[r2SCAN + Boltzmann transport with a constant relaxation time] orthorhombic HfSb (Cmcm), relaxed using the r2SCAN functional, a the shortest axis and c the longest (remark: this method missed its lab check on Hall coefficients for a constant mean free path; the mean Hall coefficient's sign depends on the scattering that is assumed): ordinary weak-field Hall coefficient at 295 K (negative if electron-like) (field along a) = -3.32 ×10⁻¹⁰ m³/C, ordinary weak-field Hall coefficient at 295 K (negative if electron-like) (field along b) = 5.47 ×10⁻¹⁰ m³/C, ordinary weak-field Hall coefficient at 295 K (negative if electron-like) (field along c) = -4.28 ×10⁻¹⁰ m³/C, ordinary weak-field Hall coefficient at 295 K (negative if electron-like) (averaged over directions) = -0.712 ×10⁻¹⁰ m³/C
[LAK + Boltzmann transport with a constant relaxation time] hexagonal SiTa2V3 (P6_3/mmc), r2SCAN-optimized geometry (remark: the same calculation in r2SCAN missed its lab check on Hall coefficients for a constant mean free path): ordinary weak-field Hall coefficient at 295 K (negative if electron-like) (field along a) = 4.87 ×10⁻¹⁰ m³/C, ordinary weak-field Hall coefficient at 295 K (negative if electron-like) (field along c) = -2.09 ×10⁻¹⁰ m³/C, ordinary weak-field Hall coefficient at 295 K (negative if electron-like) (averaged over directions) = 2.55 ×10⁻¹⁰ m³/C
[r2SCAN + Boltzmann transport with electron-phonon scattering] D022 Al3V (I4/mmm) (remark: this method missed its lab check on Hall coefficients for a constant mean free path): ordinary weak-field Hall coefficient at 295 K (negative if electron-like) (field along a) = -123 ×10⁻¹⁰ m³/C, ordinary weak-field Hall coefficient at 295 K (negative if electron-like) (field along c) = 10.2 ×10⁻¹⁰ m³/C, ordinary weak-field Hall coefficient at 295 K (negative if electron-like) (averaged over directions) = -78.5 ×10⁻¹⁰ m³/C, phonon-limited Hall mobility at 295 K (from the means over directions) = 240 cm²/(V s)
[LAK + Boltzmann transport with a constant relaxation time] rhombohedral InPbRh3S2 (R-3m), r2SCAN-optimized geometry (remark: the same calculation in r2SCAN missed its lab check on Hall coefficients for a constant mean free path; a component's sign depends on the scattering that is assumed; so anisotropic that a polycrystal's value can lie far from the mean): ordinary weak-field Hall coefficient at 295 K (negative if electron-like) (field along a) = 40.3 ×10⁻¹⁰ m³/C, ordinary weak-field Hall coefficient at 295 K (negative if electron-like) (field along c) = 18.4 ×10⁻¹⁰ m³/C, ordinary weak-field Hall coefficient at 295 K (negative if electron-like) (averaged over directions) = 33.0 ×10⁻¹⁰ m³/C
[HSE06 + Boltzmann transport with a constant mean free path] hexagonal RhSi3Y2 (P6_3/mmc), r2SCAN-optimized geometry (remark: the same calculation in r2SCAN missed its lab check): ordinary weak-field Hall coefficient at 295 K (negative if electron-like) (field along a) = 1.98 ×10⁻¹⁰ m³/C, ordinary weak-field Hall coefficient at 295 K (negative if electron-like) (field along c) = 22.0 ×10⁻¹⁰ m³/C, ordinary weak-field Hall coefficient at 295 K (negative if electron-like) (averaged over directions) = 8.65 ×10⁻¹⁰ m³/C
[LAK + Boltzmann transport with a constant relaxation time] C15 Bi2K, r2SCAN-optimized geometry (remark: the same calculation in r2SCAN missed its lab check on Hall coefficients for a constant mean free path; without dispersion, so weakly bound layers or chains may lie too far apart): ordinary weak-field Hall coefficient at 295 K (negative if electron-like) = -0.826 ×10⁻¹⁰ m³/C
[LAK + Boltzmann transport with a constant relaxation time] beta-NbPd3, r2SCAN-optimized geometry with lattice parameters c < a < b (remark: the same calculation in r2SCAN missed its lab check on Hall coefficients for a constant mean free path; a component's sign depends on the scattering that is assumed; so anisotropic that a polycrystal's value can lie far from the mean): ordinary weak-field Hall coefficient at 295 K (negative if electron-like) (field along a) = 11.3 ×10⁻¹⁰ m³/C, ordinary weak-field Hall coefficient at 295 K (negative if electron-like) (field along b) = 2.23 ×10⁻¹⁰ m³/C, ordinary weak-field Hall coefficient at 295 K (negative if electron-like) (field along c) = 6.98 ×10⁻¹⁰ m³/C, ordinary weak-field Hall coefficient at 295 K (negative if electron-like) (averaged over directions) = 6.83 ×10⁻¹⁰ m³/C
[LAK + Boltzmann transport with a constant mean free path] tetragonal BiLa2N (P4/nmm), r2SCAN-optimized geometry (remark: the same calculation in r2SCAN missed its lab check; without dispersion, so weakly bound layers or chains may lie too far apart; its Fermi surface is small, so slight doping could change this greatly; it has a gap, or nearly one, in some functional, so may be no metal): ordinary weak-field Hall coefficient at 295 K (negative if electron-like) (field along a) = 385 ×10⁻¹⁰ m³/C, ordinary weak-field Hall coefficient at 295 K (negative if electron-like) (field along c) = -1410 ×10⁻¹⁰ m³/C, ordinary weak-field Hall coefficient at 295 K (negative if electron-like) (averaged over directions) = -214 ×10⁻¹⁰ m³/C
[HSE06 + Boltzmann transport with a constant relaxation time] CHf2Sn MAX phase, r2SCAN-optimized geometry (remark: the same calculation in r2SCAN missed its lab check on Hall coefficients for a constant mean free path): ordinary weak-field Hall coefficient at 295 K (negative if electron-like) (field along a) = -2.87 ×10⁻¹⁰ m³/C, ordinary weak-field Hall coefficient at 295 K (negative if electron-like) (field along c) = -0.797 ×10⁻¹⁰ m³/C, ordinary weak-field Hall coefficient at 295 K (negative if electron-like) (averaged over directions) = -2.18 ×10⁻¹⁰ m³/C
[HSE06 + Boltzmann transport with a constant mean free path] cubic Li2MgTl (Fm-3m), r2SCAN-optimized geometry (remark: the same calculation in r2SCAN missed its lab check): ordinary weak-field Hall coefficient at 295 K (negative if electron-like) = 0.823 ×10⁻¹⁰ m³/C
[r2SCAN + SOC + Boltzmann transport with a constant relaxation time] hexagonal CSn3Zr5 (P6_3/mcm), r2SCAN-optimized geometry (remark: the same calculation in r2SCAN missed its lab check on Hall coefficients for a constant mean free path; so anisotropic that a polycrystal's value can lie far from the mean): ordinary weak-field Hall coefficient at 295 K (negative if electron-like) (field along a) = -5.80 ×10⁻¹⁰ m³/C, ordinary weak-field Hall coefficient at 295 K (negative if electron-like) (field along c) = -9.23 ×10⁻¹⁰ m³/C, ordinary weak-field Hall coefficient at 295 K (negative if electron-like) (averaged over directions) = -6.95 ×10⁻¹⁰ m³/C
[PBEsol + Boltzmann transport with a constant relaxation time] Pt2CuIn (P4/mmm), r2SCAN structure (remark: the same calculation in r2SCAN missed its lab check on Hall coefficients for a constant mean free path): ordinary weak-field Hall coefficient at 295 K (negative if electron-like) (field along a) = 2.45 ×10⁻¹⁰ m³/C, ordinary weak-field Hall coefficient at 295 K (negative if electron-like) (field along c) = 7.64 ×10⁻¹⁰ m³/C, ordinary weak-field Hall coefficient at 295 K (negative if electron-like) (averaged over directions) = 4.18 ×10⁻¹⁰ m³/C
[HSE06 + Boltzmann transport with a constant mean free path] orthorhombic CuSnZr (Pnma), geometry optimized at the r²SCAN level, axis convention b < a < c (remark: the same calculation in r2SCAN missed its lab check; so anisotropic that a polycrystal's value can lie far from the mean): ordinary weak-field Hall coefficient at 295 K (negative if electron-like) (field along a) = 16.1 ×10⁻¹⁰ m³/C, ordinary weak-field Hall coefficient at 295 K (negative if electron-like) (field along b) = 4.83 ×10⁻¹⁰ m³/C, ordinary weak-field Hall coefficient at 295 K (negative if electron-like) (field along c) = -2.44 ×10⁻¹⁰ m³/C, ordinary weak-field Hall coefficient at 295 K (negative if electron-like) (averaged over directions) = 6.16 ×10⁻¹⁰ m³/C
[LAK + Boltzmann transport with a constant relaxation time] hexagonal AsPtY (P6_3/mmc), r2SCAN-optimized geometry (remark: the same calculation in r2SCAN missed its lab check on Hall coefficients for a constant mean free path; so anisotropic that a polycrystal's value can lie far from the mean): ordinary weak-field Hall coefficient at 295 K (negative if electron-like) (field along a) = -2.98 ×10⁻¹⁰ m³/C, ordinary weak-field Hall coefficient at 295 K (negative if electron-like) (field along c) = 31.5 ×10⁻¹⁰ m³/C, ordinary weak-field Hall coefficient at 295 K (negative if electron-like) (averaged over directions) = 8.51 ×10⁻¹⁰ m³/C
[r2SCAN + SOC + Boltzmann transport with a constant relaxation time] trigonal GeILa (P-3m1), r2SCAN-optimized geometry (remark: the same calculation in r2SCAN missed its lab check on Hall coefficients for a constant mean free path; without dispersion, so weakly bound layers or chains may lie too far apart; so anisotropic that a polycrystal's value can lie far from the mean; numerically unsure, as it hardly conducts in one direction): ordinary weak-field Hall coefficient at 295 K (negative if electron-like) (field along a) = -2.77 ×10⁻¹⁰ m³/C, ordinary weak-field Hall coefficient at 295 K (negative if electron-like) (field along c) = -2.41 ×10⁻¹⁰ m³/C, ordinary weak-field Hall coefficient at 295 K (negative if electron-like) (averaged over directions) = -2.65 ×10⁻¹⁰ m³/C
[HSE06 + Boltzmann transport with a constant mean free path] SrAl2Si2 (P-3m1), r2SCAN structure (remark: the same calculation in r2SCAN missed its lab check; its Fermi surface is small, so slight doping could change this greatly; the mean Hall coefficient's sign depends on the scattering that is assumed; so anisotropic that a polycrystal's value can lie far from the mean): ordinary weak-field Hall coefficient at 295 K (negative if electron-like) (field along a) = -97.0 ×10⁻¹⁰ m³/C, ordinary weak-field Hall coefficient at 295 K (negative if electron-like) (field along c) = -71.5 ×10⁻¹⁰ m³/C, ordinary weak-field Hall coefficient at 295 K (negative if electron-like) (averaged over directions) = -88.5 ×10⁻¹⁰ m³/C
[HSE06 + Boltzmann transport with a constant relaxation time] monoclinic CaPdSi (P2_1/c), geometry optimized at the r²SCAN level, axis convention b < a < c (remark: the same calculation in r2SCAN missed its lab check on Hall coefficients for a constant mean free path; a component's sign depends on the scattering that is assumed): ordinary weak-field Hall coefficient at 295 K (negative if electron-like) (averaged over directions) = 7.02 ×10⁻¹⁰ m³/C
[PBEsol + Boltzmann transport with a constant mean free path] orthorhombic In5Y3 (Cmcm), geometry optimized at the r²SCAN level, axis convention b < a < c (remark: the same calculation in r2SCAN missed its lab check; the mean Hall coefficient's sign depends on the scattering that is assumed): ordinary weak-field Hall coefficient at 295 K (negative if electron-like) (field along a) = 1.26 ×10⁻¹⁰ m³/C, ordinary weak-field Hall coefficient at 295 K (negative if electron-like) (field along b) = -0.720 ×10⁻¹⁰ m³/C, ordinary weak-field Hall coefficient at 295 K (negative if electron-like) (field along c) = 1.24 ×10⁻¹⁰ m³/C, ordinary weak-field Hall coefficient at 295 K (negative if electron-like) (averaged over directions) = 0.596 ×10⁻¹⁰ m³/C
[HSE06 + Boltzmann transport with a constant relaxation time] hexagonal CdPb3Zr5 (P6_3/mcm), r2SCAN-optimized geometry (remark: the same calculation in r2SCAN missed its lab check on Hall coefficients for a constant mean free path; so anisotropic that a polycrystal's value can lie far from the mean): ordinary weak-field Hall coefficient at 295 K (negative if electron-like) (field along a) = -5.42 ×10⁻¹⁰ m³/C, ordinary weak-field Hall coefficient at 295 K (negative if electron-like) (field along c) = 10.8 ×10⁻¹⁰ m³/C, ordinary weak-field Hall coefficient at 295 K (negative if electron-like) (averaged over directions) = -0.016 ×10⁻¹⁰ m³/C
[r2SCAN + SOC + Boltzmann transport with a constant relaxation time] Zr2Sb (I4/mmm), r2SCAN structure (remark: the same calculation in r2SCAN missed its lab check on Hall coefficients for a constant mean free path; so anisotropic that a polycrystal's value can lie far from the mean): ordinary weak-field Hall coefficient at 295 K (negative if electron-like) (field along a) = 8.62 ×10⁻¹⁰ m³/C, ordinary weak-field Hall coefficient at 295 K (negative if electron-like) (field along c) = 0.440 ×10⁻¹⁰ m³/C, ordinary weak-field Hall coefficient at 295 K (negative if electron-like) (averaged over directions) = 5.90 ×10⁻¹⁰ m³/C
[LAK + Boltzmann transport with a constant relaxation time] tetragonal CoGa8Lu2 (P4/mmm), r2SCAN-optimized geometry (remark: the same calculation in r2SCAN missed its lab check on Hall coefficients for a constant mean free path; so anisotropic that a polycrystal's value can lie far from the mean): ordinary weak-field Hall coefficient at 295 K (negative if electron-like) (field along a) = -0.875 ×10⁻¹⁰ m³/C, ordinary weak-field Hall coefficient at 295 K (negative if electron-like) (field along c) = -3.59 ×10⁻¹⁰ m³/C, ordinary weak-field Hall coefficient at 295 K (negative if electron-like) (averaged over directions) = -1.78 ×10⁻¹⁰ m³/C
[PBEsol + Boltzmann transport with a constant relaxation time] LaRh2B2C (I4/mmm), r2SCAN structure (remark: the same calculation in r2SCAN missed its lab check on Hall coefficients for a constant mean free path): ordinary weak-field Hall coefficient at 295 K (negative if electron-like) (field along a) = 0.807 ×10⁻¹⁰ m³/C, ordinary weak-field Hall coefficient at 295 K (negative if electron-like) (field along c) = 1.36 ×10⁻¹⁰ m³/C, ordinary weak-field Hall coefficient at 295 K (negative if electron-like) (averaged over directions) = 0.993 ×10⁻¹⁰ m³/C
[PBEsol + Boltzmann transport with a constant relaxation time] cubic PdSiSr (P2_13), r2SCAN-optimized geometry (remark: the same calculation in r2SCAN missed its lab check on Hall coefficients for a constant mean free path): ordinary weak-field Hall coefficient at 295 K (negative if electron-like) = 12.5 ×10⁻¹⁰ m³/C
[r2SCAN + Boltzmann transport with a constant relaxation time] tetragonal Ga3Nb5 (I4/mcm), r2SCAN-optimized geometry (remark: this method missed its lab check on Hall coefficients for a constant mean free path; a component's sign depends on the scattering that is assumed; may not be converged; so anisotropic that a polycrystal's value can lie far from the mean): ordinary weak-field Hall coefficient at 295 K (negative if electron-like) (field along a) = 3.29 ×10⁻¹⁰ m³/C, ordinary weak-field Hall coefficient at 295 K (negative if electron-like) (field along c) = 0.796 ×10⁻¹⁰ m³/C, ordinary weak-field Hall coefficient at 295 K (negative if electron-like) (averaged over directions) = 2.46 ×10⁻¹⁰ m³/C